Calculated properties

Calculations on Al on Os's site in OsAl (space group Pm-3m) with PBEsol + dilute-defect thermodynamics (remark: not checked against measurements) yield an effective energy of formation of the defect at low temperature, stoichiometric crystal of 1.07 eV.

Calculations on a Zr atom (bonded to 4 Cl, and to 2 O of the surface) of intact adsorbed ZrCl4 on OH-terminated amorphous InGaZnO4 (6.9 OH nm⁻²) (0.86 nm⁻² coverage) with r2SCAN ΔSCF on r2SCAN+rVV10 geometries (remark: not checked against measurements; one small patch, and a learned potential made the glass; the surface is metastable, as it has a lower form; a bond of the surface opens; less sure for a transition metal in a compound) yield a ΔBE(Zr 3d5/2) vs. gas-phase ZrCl4 (reference Zr bonded to 4 Cl) of -2.86 eV, an initial-state contribution to the zirconium 3d5/2 chemical shift from zirconium with 4 bonded chlorine neighbours in ZrCl4 vapour of -1.65 eV and a final-state relaxation contribution to the Zr 3d5/2 chemical shift from zirconium bonded to 4 chlorine atoms in the free ZrCl4 molecule of -1.21 eV.

Calculations on the carbon–nitrogen complex (C(Si)–N(O)) in low quartz (SiO2) (C1 geometry, q = -1) with r2SCAN (remark: the structure may be metastable in r2SCAN) yield a C–N bond length at the defect of 1.322 Å and a total magnetic moment (spin contribution) of 0 μB.

With RPBE ΔSCF on r2SCAN+rVV10 geometries, we obtain for a Cl atom (bonded to Ta; Cl-Ta 2.26 Å; one of 2 alike) of intact adsorbed TaCl5 on Mo(110), with half a layer of O in threefold hollows (2×1) (coverage 0.89 per nm²) (remark: its lab check passed, but had no case like this; at best metastable, as a reacted form is lower) a Cl 2p3/2 binding energy (referenced to the Fermi level, calibrated to one measured line) of 198.93 eV.

Calculations on the gas-phase reaction Sb(vinyl)Cl2 → SbCl2 + vinyl with PBE0-D3(BJ) yield an interatomic distance from antimony to the carbon atom of the leaving ligand in the reactant of 2.118 Å, a Σ(Wiberg-Mayer bond orders) to the leaving ligand of 0.92, a relaxed force constant of the dissociating bond of 232 N/m, a Σq_Bader over the atoms of the leaving ligand, reactant state of -0.33 e and an electronic dissociation energy to unrelaxed fragments of 294 kJ mol⁻¹.

Calculations on bis(ethylcyclopentadienyl)ruthenium adsorbed on a full inhibitor layer of butanal (bound by butanal → C4H7O* + ½ H2; 5.6 per nm²) on bare TiN(100) (1.78 nm² cell) with optB88-vdW//r2SCAN+rVV10 (remark: not checked against measurements) yield an adsorption energy of the intact molecule, negative when bound of -1.06 eV.

Calculations on gaseous SiMe4 (name: tetramethylsilane) with PBE0-D3(BJ)//ωB97X-D3(BJ) (remark: not checked against measurements) yield a vertical IE of 10.12 eV and a first adiabatic ionization energy of 9.18 eV.

With r2SCAN-D4//ωB97X-D3(BJ), we obtain for gaseous ZrBr2 (name: zirconium dibromide) (remark: not checked against measurements; a ground state's spin is unsure) an adiabatic electron affinity of 1.19 eV and a vertical detachment energy of the anion of 1.23 eV.

Calculations on clean p(2×2) Si(100) with tilted (buckled) surface dimers and adsorbed NF3 (associative (non-dissociative) adsorption at 0.85 nm⁻²) with rev-vdW-DF2//r2SCAN+rVV10 (remark: the same calculation in r2SCAN+rVV10 missed its lab check; at best metastable, as a reacted form is lower in r2SCAN+rVV10) yield an adsorption energy, defined as E(adsorbate/surface) − E(surface) − E(free adsorbate) of -0.20 eV.

Calculations on the reaction N-H* + N-Si(SiCl3)Cl2* → (N)2Si(SiCl3)Cl* + HCl (later ligand exchange; following N-H* + Si2Cl6 → N-Si(SiCl3)Cl2* + HCl; the grafted Si is bonded to one NH of the surface; SiCl3 = trichlorosilyl) on β-Si3N4(0001) terminated with 6.0 NH2 and 6.0 NH groups per nm² (periodic surface cell, 1.50 nm²) with r2SCAN+rVV10 (remark: this method missed its lab check on barriers; may be largely strain; other bonds change too; the saddle may be that of another motion) yield a backward barrier from the adsorbed products of 0.87 eV and an overall reaction barrier, maximum energy rise from any state to a subsequent state, including product desorption of 1.87 eV.

With RPBE, we obtain for a 5-atom W cluster on bare TiC(100) (lowest form found, unreacted with the surface) (remark: the same calculation in r2SCAN+rVV10 missed its lab check) a per-atom dissociation energy of the supported cluster into isolated adatoms of 1.20 eV, a binding energy of one atom to the rest of the adsorbed cluster, relative to an isolated adatom (positive if bound) of 1.35 eV, an E_f/atom, referenced to the bulk metal of 1.87 eV and a cluster binding energy per atom with respect to atoms in vacuum (> 0 if bound) of 5.78 eV.

Calculations on the reaction O-[C3H9Si]* + Hf(NMe2)4 → O-Hf(NMe2)3* + [C3H9Si]NMe2 (Hf(NMe2)4 = tetrakis(dimethylamido)hafnium) at a full inhibitor layer of methoxytrimethylsilane (bound by SiMe3(OMe) + H* → SiC3H9* + CH4O; 2.5 per nm²) on amorphous HfO2 with 6.7 OH per nm² (1.19 nm² cell, gas at 10 Pa) with transition-state theory on optB88-vdW//r2SCAN+rVV10 (remark: not checked against measurements; an unconfirmed saddle; one patch of a glass that a learned potential made; other bonds change too; with estimated vibrations) yield a log10(r_net / s⁻¹) per site at 150 °C, competing reactions neglected of -17.5, a log10(r_net / s⁻¹) per site at 250 °C, competing reactions neglected of -15.7 and a log10(r_net / s⁻¹) per site at 350 °C, competing reactions neglected of -14.4.

Calculations on the gas-phase ion-pair dissociation e⁻ + SF4 → SF3⁺ + F⁻ + e⁻ with r2SCAN-D4//ωB97X-D3(BJ) (remark: not checked against measurements) yield a thermodynamic threshold energy at 0 K of 9.18 eV.

Calculations on substitutional F on the O site in amorphous In-Ga-O (In:Ga = 2:1) with HISS (remark: a learned potential made the glass; not checked against measurements; some of its traps are shallow in r2SCAN, and may ionise in a larger cell) yield a SD of the (+1/-1) CTL over sites of 0.40 eV.

With scalar-relativistic MP2, we obtain for a pair of neutral Cd and Au atoms in vacuum (zero of energy at infinitely separated atoms, lowest electronic state obtained) (remark: not checked against measurements) an interatomic potential energy U(r) at r = 0.9 Å of 486.7 eV, an interatomic potential energy U(r) at r = 1 Å of 310.6 eV, an interatomic potential energy U(r) at r = 1.1 Å of 201.1 eV, an interatomic potential energy U(r) at r = 1.2 Å of 131.6 eV, an interatomic potential energy U(r) at r = 1.3 Å of 86.38 eV and an interatomic potential energy U(r) at r = 1.4 Å of 56.32 eV.

Calculations on gaseous B(SH)3 (name: tris(sulfanyl)borane) with ωB97M-V//ωB97X-D3(BJ) (remark: the ion is at best metastable) yield a B 2p character of the added electron's orbital in the geometry-optimised anion of 41 %, a S 3p character of the added electron's orbital in the geometry-optimised anion of 22 %, a H 1s character of the added electron's orbital in the geometry-optimised anion of 10 %, a B 2s character of the added electron's orbital in the geometry-optimised anion of 8 %, a proportion of the additional electron's orbital in the relaxed negative ion not described by the free atoms' occupied shells of 18 % and a √⟨r²⟩ of the excess-electron orbital at the anion's equilibrium structure of 2.1 Å.

With HSE06 on r2SCAN geometries, we obtain for interstitial H (charge 0; as H on metal; nearest metals Zn at 1.8 Å, In at 2.4 Å, Ga at 2.7 Å, In at 3.0 Å and Ga at 3.1 Å) in amorphous In-Ga-Zn oxide (In:Ga:Zn = 10:1:1) (remark: not checked against measurements; a learned potential made the glass; this form is never the stable one in HSE06) an rms width of the whole ESR spectrum from In, Ga and H hyperfine coupling of 23.1 mT, a standard deviation σ of the entire In, Ga and H hyperfine pattern in ESR after removing the nucleus with the largest contribution of 12.9 mT and a spin participation ratio (as a fraction of a cell of about 180 atoms) of 0.024.

Calculations on a silicon interstitial in 4H-SiC (4H polytype, charge -1, spin 1/2, about C1 symmetry, nucleus: Si with 2 C at 1.79 to 1.85 Å and 3 Si at 2.04 to 2.48 Å, part of the defect and with the most spin) with HSE06 (remark: this charge is never the stable one; the isotropic part lacks core polarization) yield a ²⁹Si isotropic hyperfine coupling constant of -203 MHz and a ²⁹Si anisotropic HFCC A_aniso (A∥ = A_iso + 2A_aniso) of -56.0 MHz.

Calculations on pseudomorphic Cu on Rh(111) with r2SCAN+rVV10 yield an ε_∥ vs. own fcc (111) (+ tensile, − compressive) of 6.4 %.

Calculations on the reaction [C2H3O2]* + MoO2Cl2 → Cl* + [C2H3O2]MoO2Cl* at a full inhibitor layer of acetic acid (bound by AcOH + OH* → C2H3O2* + H2O; 4.5 per nm²), less one molecule per cell, on hydroxylated ZrO2(-111) in the monoclinic phase, with 4.5 bridging OH/nm² (A = 1.33 nm², P = 10 Pa) with transition-state theory on ωB97M-V//r2SCAN+rVV10 (remark: not checked against measurements; from a constrained structure, not a true saddle; in the adsorbed product the ligand only bridges to the surface; the constraint may raise the top; the product can fall back, so it assumes a further step that takes 1 s; with estimated vibrations) yield a log10(r_net / s⁻¹) per site at 250 °C, competing reactions neglected of -14.3, a log10(r_net / s⁻¹) per site at 400 °C, competing reactions neglected of -11.1 and a log10(r_net / s⁻¹) per site at 550 °C, competing reactions neglected of -10.1.

With B3LYP-D4/C-PCM, we obtain for the aqueous cleavage of the Si-N bond of Si(NH2)3-NHSiF3 (a cluster model of silicon nitride) by water (3 further explicit waters, in pure water, associative path) (remark: this method missed its lab check; probably overstates the barrier, as another protonated group would leave first; ωB97M-V's Si-N barriers are far below those from measured etch rates) a Gibbs free energy rise ΔG (25 °C, between the two barrier-defining points of ωB97M-V) of 86.6 kJ mol⁻¹.

Calculations on gaseous Ir(EtCp)(cod) (name: (1,5-cyclooctadiene)(ethylcyclopentadienyl)iridium) with binary-encounter-Bethe (BEB) theory on Hartree-Fock orbitals with an ωB97M-V threshold (remark: not checked against measurements; Hartree-Fock's electronic state may differ from DFT's) yield a ⟨σ_ion v⟩ for Maxwellian electrons at kT_e = 2 eV of 1.7e-15 m³/s, a ⟨σ_ion v⟩ for Maxwellian electrons at kT_e = 3 eV of 1.1e-14 m³/s, a ⟨σ_ion v⟩ for Maxwellian electrons at kT_e = 5 eV of 6e-14 m³/s and a ⟨σ_ion v⟩ for Maxwellian electrons at kT_e = 10 eV of 2.9e-13 m³/s.

Calculations on a pair of neutral Be and Kr atoms in vacuum (zero of energy at infinitely separated atoms, lowest electronic state obtained) with scalar-relativistic MP2 (remark: not checked against measurements) yield an interatomic potential energy U(r) at r = 1.4 Å of 8.995 eV, an interatomic potential energy U(r) at r = 1.5 Å of 6.356 eV, an interatomic potential energy U(r) at r = 1.6 Å of 4.610 eV, an interatomic potential energy U(r) at r = 1.8 Å of 2.646 eV, an interatomic potential energy U(r) at r = 2 Å of 1.673 eV and an interatomic potential energy U(r) at r = 2.2 Å of 1.105 eV.

Calculations on NiB (space group Cmcm) (r2SCAN-relaxed structure, a < c < b) with PBEsol + Boltzmann transport with a constant mean free path (remark: the same calculation in r2SCAN missed its lab check) yield an apparent carrier concentration from the magnitude of the mean Hall coefficient at 295 K of 3.93 ×10²² cm⁻³ and a Hall mobility μ_H at 295 K per nanometer of mean free path of 1.44 cm² V⁻¹ s⁻¹.